Crystal	System	Theory	Remark	Result
methylated a-SiO2 (SiOCH model) with 2.8 Si-CH3 and 1.4 OH per nm²	reaction CF3COOH → O2CCF3* + H* (opening one of the surface's Si-O bonds), in-plane cell area 1.45 nm², pressure of the gas 10 Pa	transition-state theory on r2SCAN+rVV10	this method missed its lab check on sticking probabilities; one patch of a glass that a learned potential made; the product can fall back, so it assumes a further step that takes 1 s; the slab may have a lower form; with estimated vibrations	common logarithm of the net per-site reaction rate in s⁻¹ at 150 °C, competition from other reactions ignored -16.4; common logarithm of the net per-site reaction rate in s⁻¹ at 250 °C, competition from other reactions ignored -16.0; common logarithm of the net per-site reaction rate in s⁻¹ at 350 °C, competition from other reactions ignored -15.7; common logarithm of the net per-site reaction rate in s⁻¹ at 450 °C, competition from other reactions ignored -15.5
amorphous HfO2 with 6.7 OH per nm²	reaction [I]* + HfCl4 → Cl* + [I]HfCl3* at a full inhibitor layer of iodoethane (bound by EtI → C2H5* + I*; 1.7 per nm²), less one molecule per cell,, 1.19 nm² cell, gas at 10 Pa	transition-state theory on rev-vdW-DF2//r2SCAN+rVV10	not checked against measurements; in the adsorbed product the ligand only bridges to the surface; one patch of a glass that a learned potential made; the product can fall back, so it assumes a further step that takes 1 s; with estimated vibrations	common logarithm of the net per-site reaction rate in s⁻¹ at 150 °C, competition from other reactions ignored -9.1; common logarithm of the net per-site reaction rate in s⁻¹ at 250 °C, competition from other reactions ignored -6.2; common logarithm of the net per-site reaction rate in s⁻¹ at 350 °C, competition from other reactions ignored -5.1
bare Ru(0001)	reaction Hf(NMe2)4 → Hf(NMe2)3* + NMe2* (Hf(NMe2)4 = tetrakis(dimethylamido)hafnium) at a full inhibitor layer of trimethylamine (bound by NMe3 → C3H8N* + ½ H2; 3.2 per nm²), less one molecule per cell,, 1.57 nm² cell, gas at 10 Pa	transition-state theory on r2SCAN+rVV10	not checked against measurements; from a constrained structure, not a true saddle; the inhibitors move aside, over an unknown barrier; the product can fall back, so it assumes a further step that takes 1 s; with estimated vibrations	common logarithm of the net per-site reaction rate in s⁻¹ at 150 °C, competition from other reactions ignored -8.4; common logarithm of the net per-site reaction rate in s⁻¹ at 250 °C, competition from other reactions ignored -10.6; common logarithm of the net per-site reaction rate in s⁻¹ at 350 °C, competition from other reactions ignored -12.1
Cu (111), bare	reaction [C5H7O2]* + Hf(NEtMe)4 → NEtMe* + [C5H7O2]Hf(NEtMe)3* (Hf(NEtMe)4 = tetrakis(ethylmethylamido)hafnium) at a full inhibitor layer of acetylacetone (enol) (bound by Hacac → C5H7O2* + ½ H2; 2.7 per nm²), less one molecule per cell,, in-plane cell area 1.48 nm², pressure of the gas 10 Pa	transition-state theory on optB88-vdW//r2SCAN+rVV10	not checked against measurements; a product has no bond to the surface, and might desorb; from a constrained structure, not a true saddle; the product can fall back, so it assumes a further step that takes 1 s; with estimated vibrations	common logarithm of the net per-site reaction rate in s⁻¹ at 150 °C, competition from other reactions ignored 4.1; common logarithm of the net per-site reaction rate in s⁻¹ at 250 °C, competition from other reactions ignored 4.0; common logarithm of the net per-site reaction rate in s⁻¹ at 350 °C, competition from other reactions ignored 1.9
amorphous Al2O3 with 7.2 OH per nm²	reaction O-H* + Mo(NtBu)2(NMe2)2 → O-Mo(NtBu)2(NMe2)* + HNMe2 (Mo(NtBu)2(NMe2)2 = bis(tert-butylimido)bis(dimethylamido)molybdenum) at a full inhibitor layer of (dimethylamino)trimethylsilane (bound by SiMe3(NMe2) + H* → SiC3H9* + C2H7N; 2.7 per nm²), less one molecule per cell,, 1.11 nm² cell, gas at 10 Pa	transition-state theory on r2SCAN+rVV10	not checked against measurements; a surface atom is drawn up, over an unknown barrier; crowded by its periodic images; from a constrained structure, not a true saddle; one patch of a glass that a learned potential made; the slab has a lower form; the true top may be higher; with estimated vibrations	common logarithm of the net per-site reaction rate in s⁻¹ at 150 °C, competition from other reactions ignored -2.3; common logarithm of the net per-site reaction rate in s⁻¹ at 250 °C, competition from other reactions ignored -2.9; common logarithm of the net per-site reaction rate in s⁻¹ at 350 °C, competition from other reactions ignored -3.4
O-terminated TiN(111) with 1 ML O on the sites of the next N layer and H on 1/3 of the O atoms	reaction O-H* + MoO2Br2 → O-MoO2Br* + HBr, in-plane cell area 0.93 nm², pressure of the gas 10 Pa	transition-state theory on rev-vdW-DF2//r2SCAN+rVV10	this method missed its lab check on sticking probabilities; a structure isn't fully relaxed; crowded by its periodic images; the adsorbed molecule is an ion; the path was followed in a higher electronic state	common logarithm of the net per-site reaction rate in s⁻¹ at 150 °C, competition from other reactions ignored 0.6; common logarithm of the net per-site reaction rate in s⁻¹ at 250 °C, competition from other reactions ignored 0.2; common logarithm of the net per-site reaction rate in s⁻¹ at 350 °C, competition from other reactions ignored 0.0; common logarithm of the net per-site reaction rate in s⁻¹ at 450 °C, competition from other reactions ignored -0.1
hydroxylated monoclinic ZrO2(-111) facet bearing 4.5 bridging OH groups per square nanometer	reaction BuPO3H2 → O2P(OH)Bu* + H* (by O-H scission; BuPO3H2 = butylphosphonic acid), in-plane cell area 1.33 nm², pressure of the gas 10 Pa	transition-state theory on rev-vdW-DF2//r2SCAN+rVV10	this method missed its lab check on sticking probabilities; a lower path may exist; includes a rearrangement of the surface; the product can fall back, so it assumes a further step that takes 1 s; the product is barely a minimum	common logarithm of the net per-site reaction rate in s⁻¹ at 150 °C, competition from other reactions ignored -0.1; common logarithm of the net per-site reaction rate in s⁻¹ at 250 °C, competition from other reactions ignored -0.1; common logarithm of the net per-site reaction rate in s⁻¹ at 350 °C, competition from other reactions ignored -0.1; common logarithm of the net per-site reaction rate in s⁻¹ at 450 °C, competition from other reactions ignored -0.9
W (110), bare	reaction Hf(NMe2)4 → Hf(NMe2)3* + NMe2* (Hf(NMe2)4 = tetrakis(dimethylamido)hafnium) at a full inhibitor layer of 3-hexyne (bound by hexyne → C6H9* + ½ H2; 3.4 per nm²), in-plane cell area 1.48 nm², pressure of the gas 10 Pa	transition-state theory on optB88-vdW//r2SCAN+rVV10	not checked against measurements; from a constrained structure, not a true saddle; the final products' energy is unknown; with estimated vibrations	common logarithm of the net per-site reaction rate in s⁻¹ at 150 °C, competition from other reactions ignored -41.6; common logarithm of the net per-site reaction rate in s⁻¹ at 250 °C, competition from other reactions ignored -35.0; common logarithm of the net per-site reaction rate in s⁻¹ at 350 °C, competition from other reactions ignored -30.5
amorphous Si3N4 with surface densities of 4.3 NH2 and 4.3 NH per nm²	reaction N-H* + MoO2Cl2 → N-MoO2Cl* + HCl at a full inhibitor layer of benzoic acid (bound by PhCOOH + NH2* → C7H5O2* + NH3; 4.3 per nm²), in-plane cell area 1.16 nm², pressure of the gas 10 Pa	transition-state theory on HSE06-D3(BJ)//r2SCAN+rVV10	not checked against measurements; an unconfirmed saddle; its edge-sharing tetrahedra may be unusually reactive; one patch of a glass that a learned potential made; the slab has a lower form; with estimated vibrations	common logarithm of the net per-site reaction rate in s⁻¹ at 250 °C, competition from other reactions ignored -19.3; common logarithm of the net per-site reaction rate in s⁻¹ at 400 °C, competition from other reactions ignored -15.1; common logarithm of the net per-site reaction rate in s⁻¹ at 550 °C, competition from other reactions ignored -12.3
Si(110) surface with each topmost Si atom capped by one hydrogen atom	reaction Si-H* + PH3 → Si-PH2* + H2, in-plane cell area 1.25 nm², pressure of the gas 10 Pa	transition-state theory on optB88-vdW//r2SCAN+rVV10	r2SCAN+rVV10 missed its lab check on sticking probabilities; with estimated vibrations	common logarithm of the net per-site reaction rate in s⁻¹ at 150 °C, competition from other reactions ignored -21.2; common logarithm of the net per-site reaction rate in s⁻¹ at 250 °C, competition from other reactions ignored -16.8; common logarithm of the net per-site reaction rate in s⁻¹ at 350 °C, competition from other reactions ignored -13.8; common logarithm of the net per-site reaction rate in s⁻¹ at 450 °C, competition from other reactions ignored -11.5
Mo (110), bare	reaction Mo(cht)(CO)3 → Mo(cht)(CO)2* + CO* (Mo(cht)(CO)3 = tricarbonyl(cycloheptatriene)molybdenum) at a full inhibitor layer of butylphosphonic acid (bound by BuPO3H2 → PC4H10O3* + ½ H2; 5.9 per nm²), in-plane cell area 1.54 nm², pressure of the gas 10 Pa	transition-state theory on optB88-vdW//r2SCAN+rVV10	not checked against measurements; a structure isn't fully relaxed; a surface atom is drawn up, over an unknown barrier; from a constrained structure, not a true saddle; the final products' energy is unknown; with estimated vibrations	common logarithm of the net per-site reaction rate in s⁻¹ at 150 °C, competition from other reactions ignored -65.1; common logarithm of the net per-site reaction rate in s⁻¹ at 250 °C, competition from other reactions ignored -53.5; common logarithm of the net per-site reaction rate in s⁻¹ at 350 °C, competition from other reactions ignored -45.6
Ge(100)-(2×1), with one H on each dimer atom	reaction PCl3 → PCl2* + Cl*, 1.28 nm² cell, gas at 10 Pa	transition-state theory on rev-vdW-DF2//r2SCAN+rVV10	this method missed its lab check on sticking probabilities; a lower path may exist; a structure isn't fully relaxed; other bonds change too; the product can fall back, so it assumes a further step that takes 1 s; the saddle may be that of another motion; with estimated vibrations	common logarithm of the net per-site reaction rate in s⁻¹ at 150 °C, competition from other reactions ignored -18.3; common logarithm of the net per-site reaction rate in s⁻¹ at 250 °C, competition from other reactions ignored -14.7; common logarithm of the net per-site reaction rate in s⁻¹ at 350 °C, competition from other reactions ignored -13.1; common logarithm of the net per-site reaction rate in s⁻¹ at 450 °C, competition from other reactions ignored -12.9